DFT results

| crystal | space group | case | functional | remark | result | observed |
|---|---|---|---|---|---|---|
| Pd3Se4 | R-3m | S substituting for Se (site 1 of 2), 1 in 16 | rVV10 | - | substitution energy -0.02 eV | - |
| Cu5Ta(110) surface | P4/mmm | 5.7 Å thick | DFT (LDA) | doubtful: it includes the strain energy of another functional's geometry | surface energy 2.46 J m⁻² | - |
| LiIO3 | P3 | Co substituting for Li, 1 in 6 | WC | - | net spin magnetisation per cell 2 Bohr magnetons; max. atomic spin moment ms 1.848 Bohr magnetons | - |
| TiNbMo4Ru2 | R-3m | (10-10) surface, 5.1 Å film | HSE12s | doubtful: it includes the strain energy of another functional's geometry | surface energy 2.49 J m⁻² | - |
| Pd5Au | C2/m | (010) surface, 16.6 Å film | DFT (r2SCAN) | - | surface energy 1.76 J m⁻² | - |
| AlCuMo2Ru4 | R-3m | neutral Ru-site vacancy (8-fold site), simulation box of 32 atoms | DFT (r2SCAN) | - | mean density of states in a window of roughly ±0.4 eV centred on EF 0.377 states/eV per atom | - |
| gallium antimonide(001) surface | P42/mnm | 8.7 Å thick | LAK | - | theoretical smallest direct gap 0.951 eV | bulk GaSb (F-43m): band gap 0.73 eV (298 K) |
| AcO6OsRb2 | Fm-3m | - | DFT (r2SCAN) | - | cell length a 8.708 Å; D_calc 6.883 g/cm^3; mean nearest-neighbour distance 2.183 Å; separation of the closest pair of atoms 1.881 Å | - |
| AgBaSe3Y | Cmcm | - | DFT-PBEsol | - | E_form -1.58 eV per atom | - |
| C3Ta2Ti | Pmmm | - | r2SCAN+SOC | - | mean density of states in a window of roughly ±0.4 eV centred on EF 0.300 states/eV per atom | - |
| HgZn2SSe2 | I-4m2 | neutral Hg-on-Se antisite, 30-atom cell | mBJ | - | theoretical maximum gap around the Fermi energy 0.959 eV; theoretical energy separation between the highest filled and lowest empty states 0.959 eV | - |
| aluminum monoxycarbide(110) surface | I-42d | 7.8 Å thick | HSEsol | - | theoretical smallest direct gap 2.144 eV | - |
| ordered Mg0.125Cd0.375Zn0.5O | Pm | Hg-on-Cd substitution (site 3 of 3), 1 out of 6 | DFT (r2SCAN) | - | substitution energy 1.94 eV | - |
| Ge3Hf4Mo | I4/mcm | - | hybrid DFT (HSE06) | - | mean density of states in a window of roughly ±0.4 eV centred on EF 0.357 states/eV per atom | - |
| Ag5Cu | Amm2 | - | MEAM (force field) | without LO-TO splitting | highest Γ-point phonon frequency 173 1/cm | - |
| BaInPtZn | R3m | - | DFT-PBEsol | - | minimum optical phonon frequency ω_min at the Γ point (imaginary modes negative) 62.29 1/cm | - |
| AgScTe2 | R3m | neutral Te-site vacancy (4-fold site), simulation box of 28 atoms | DFT (LDA) | - | theoretical maximum gap around the Fermi energy 0.481 eV; theoretical energy separation between the highest filled and lowest empty states 0.481 eV | - |
| Cd4FeOSe4(100) surface | I-4 | 4.5 Å thick | LDA+SOC | - | electron work function 5.40 eV | - |
| Ca3Zn2Ga9 | C2/m | In substituting for Ga (12-fold site), 1 in 18 | DFT-PBEsol | - | substitution energy 0.07 eV | - |
| rock-salt cadmium telluride | Fm-3m | - | DFT-PBEsol | - | mean density of states in a window of roughly ±0.4 eV centred on EF 0.492 states/eV per atom | - |
| NOSc2(110) surface | C2/c | 9.5 Å thick | BEEF-vdW | - | mean density of states in a window of roughly ±0.2 eV centred on EF 0.368 states/eV per atom | - |
| As2La4SeSi | P2/m | - | r2SCAN+SOC | doubtful: it includes the strain energy of another functional's geometry | E_form -1.70 eV per atom | - |
| Cs2TaBr2I4 | C2/m | Ba substituting for Cs, 1 in 8 | DFT (r2SCAN) | - | mean density of states in a window of roughly ±0.4 eV centred on EF 0.733 states/eV per atom | - |
| HfSiTi | - | slab model of the (101) surface, around 10 Å in thickness, indices relative to the ordered structure's axes, outermost Ti exchanged for Zr | DFT (r2SCAN) | - | electron work function 3.27 eV | - |